Simulation summary

| formula | symmetry | system | method | remark | substitution energy [eV] |
|---|---|---|---|---|---|
| ordered W$_{0.5}$Mo$_{0.5}$N | P6$_{3}$/mmc, No. 194 | tantalum on the molybdenum site, 1 of 8 replaced | PET-MAD-S 1.6 (machine-learned potential) | - | -1.27 |
| HfTi$_{2}$C$_{3}$ | P$\bar{3}$m1, No. 164 | sodium on the hafnium site, 1 of 4 replaced | DFT-r2SCAN | - | 7.34 |
| ordered SnS$_{1.5}$Se$_{0.5}$ | P3m1, No. 156 | phosphorus on the selenium site, 1 of 4 replaced | PBE+D3(BJ) | - | 1.80 |
| YSc$_{2}$N$_{3}$ | I4/mmm, No. 139 | oxygen on the nitrogen site (next to 5 Sc and 1 Y), 1 of 15 replaced | SevenNet-l3i5 (machine-learned potential) | - | -3.18 |
| InAlO$_{3}$ | R3c, No. 161 | germanium on the indium site, 1 of 8 replaced | SevenNet-0 (machine-learned potential) | - | 0.55 |
| ordered In$_{0.5}$Ga$_{0.5}$N | R3m, No. 160 | germanium on the gallium site, 1 of 7 replaced | DFT-PBE | - | 1.06 |
| CaF2-type platinum dialuminide | - | tin on the aluminum site, 1 of 16 replaced | DFT-PBEsol | - | 0.71 |
| Si2GeSn | R3m | As substituting for Sn, 1 in 7 | LAK | doubtful | 0.17 |